Calculated properties

PBEsol on HSE06 geometries run on hafnium oxide [Pca2_1, No. 29], Ti_Hf-C_O associate, charge -1, spin 1/2, on the O site with 3 Hf at a mean 2.10 Å, about C1 symmetry, nucleus: Ti with 1 C at 1.89 Å and 6 O at 2.07 to 2.38 Å, part of the defect, 1.89 Å from the atom with the most spin (remark: this charge is never the stable one; the electron may be partly the host's own) finished: N↑ − N↓ in the atom's Voronoi cell = 0.126 electrons
r2SCAN on HSE06 geometries run on 4H-silicon carbide, Ru_Si defect, 4H polytype, charge -1, spin 1/2, on the hexagonal site of Si, about Cs symmetry, nucleus: Ru with 4 C at 2.00 to 2.07 Å, part of the defect and with the most spin finished: N↑ − N↓ in the atom's Voronoi cell = 0.420 electrons
PBEsol on HSE06 geometries run on silicon, interstitial vanadium atom neighboring gold on a lattice site, charge +1, spin 1/2, about C2v symmetry, nucleus: Si with 4 Si at 2.36 to 2.37 Å, 7.07 Å from the atom with the most spin, mean of 2 alike (remark: the ground state is unsure; may be spin-contaminated) finished: N↑ − N↓ in the atom's Voronoi cell = -0.021 electrons